Simulation summary

crystal  space group  system  functional  SOC-included HSE06 gap of the input bands [eV]
monoclinic CdMg5O6  C2/m, No. 12  -  r2SCAN's bands fitted to HSE06's (with spin-orbit coupling)  4.55
chalcopyrite MgGeP2  -  -  r2SCAN's bands fitted to HSE06's (with spin-orbit coupling)  1.99
monoclinic ordered CuAlTe0.5S1.5  C2, No. 5  -  r2SCAN's bands fitted to HSE06's (with spin-orbit coupling)  2.35
monoclinic Ge2SeS2  Cc, No. 9  -  r2SCAN's bands fitted to HSE06's (with spin-orbit coupling)  2.18
monoclinic InNa5S4  P21/m, No. 11  -  r2SCAN's bands fitted to HSE06's (with spin-orbit coupling)  3.06
stannite InZn2CuS4  I-42m, No. 121  -  r2SCAN's bands fitted to HSE06's (with spin-orbit coupling)  2.04
monoclinic ordered AgTe0.5S1.5  Cc, No. 9  -  r2SCAN's bands fitted to HSE06's (with spin-orbit coupling)  1.93
trigonal MgBaO2  P3121, No. 152  -  r2SCAN's bands fitted to HSE06's (with spin-orbit coupling)  4.70
CsLiZnS2  I-4m2  -  r2SCAN's bands fitted to HSE06's (with spin-orbit coupling)  3.66
TiGeTe4  Cmc21  -  r2SCAN's bands fitted to HSE06's (with spin-orbit coupling)  0.44
SrZnPF  P4/nmm  -  r2SCAN's bands fitted to HSE06's (with spin-orbit coupling)  1.68
TlBrF  Pm  -  r2SCAN's bands fitted to HSE06's (with spin-orbit coupling)  2.62
tetragonal chalcocite (Cu2S)  -  temperature: 900, bands: hse06, carriers: electrons, doping: 19  r2SCAN's bands fitted to HSE06's (with spin-orbit coupling)  1.46
monoclinic GaBiSe3  P21/m, No. 11  -  r2SCAN's bands fitted to HSE06's (with spin-orbit coupling)  1.21
tetragonal ZrMgN2  I41/amd, No. 141  -  r2SCAN's bands fitted to HSE06's (with spin-orbit coupling)  1.57
tetragonal GaBeCuSe3  I-42d, No. 122  temperature: 600, bands: hse06, carriers: electrons, doping: 19  r2SCAN's bands fitted to HSE06's (with spin-orbit coupling)  2.12